When an O-site vacancy paired with a Zn-site vacancy in zincite (ZnO) (charge +1, spin 1/2, about C1 symmetry, nucleus: Zn with 4 O at 1.93 to 1.99 Å, 1.99 Å from the atom with the most spin) is calculated with DD-PBE0 on HSE06 geometries, the quadrupole coupling constant of ⁶⁷Zn is 15.2 MHz and the net unpaired spin inside the atomic Voronoi polyhedron is 0.007 electrons.

We ran PBEsol on HSE06 geometries on substitutional N on the O site in InGaZnO$_{4}$ [P2/m] (Ga and Zn ordered in rows, charge 0, spin 1/2, on the O site with 2 Ga and 2 Zn at a mean 2.03 Å, about Cs symmetry, nucleus: Zn with 4 O at 1.95 to 1.99 Å, 2.5 Å from the atom with the most spin) and found that its quadrupole coupling constant of ⁶⁷Zn is -6.15 MHz and its net unpaired spin inside the atomic Voronoi polyhedron is 0.031 electrons.